compound; symmetry; method; volume per atom [Å^3/atom]
orthorhombic Ag2SiSTe2; Cmc2_1; HSE06; 27